{"compound": "2H-AlN", "system": "H–vacancy defect pair (H_i–V_Al), in its lowest form at each charge", "method": "DD-r²SCAN", "remark": "not checked against measurements", "relaxation volume at charge -1, Fermi level at the top of the valence band [Å3]": 3.2, "V_rel (q = -1, E_F = CBM) [Å3]": -3.8, "formation energy shift per percent of tensile biaxial (001) strain, q = -1, at E_F = E_V [meV/%]": -208, "strain derivative of the defect formation energy for uniaxial stress along [100] (tensile strain positive), charge state -1, E_F at the VBM, minimum over defect orientations [meV/%]": -85, "max. dE_f/dε over orientations (uniaxial stress ∥ [100], tensile ε > 0, q = -1, E_F = E_VBM) [meV/%]": -69}
{"compound": "Al3Sc", "space_group": "Pm-3m", "system": "Al monovacancy", "method": "DFT-r2SCAN", "point-defect relaxation volume from a 216-site supercell calculation [Å3]": -0.9, "separation between the vacancy center and the closest aluminum atom [angstrom]": 2.86}
{"compound": "Al3Nb", "space_group": "I4/mmm", "system": "substitutional H (H_Al) in the off-centre configuration, the 2b Al site, D022 structure", "method": "DFT-r2SCAN", "point-defect relaxation volume from a 256-site supercell calculation [Å3]": -3.1, "shortest defect–Nb distance [angstrom]": 2.05, "off-center displacement of the H defect atom [angstrom]": 1.10, "net atomic charge of the H defect atom from Bader analysis [e]": -0.52}
{"compound": "zinc-blende SiGe", "space_group": "F-43m", "system": "interstitial Ar, an ordered alloy, in the lowest form on its migration path", "method": "DFT-r2SCAN", "remark": "not checked against measurements", "V_rel (q = 0) [Å3]": 27.2}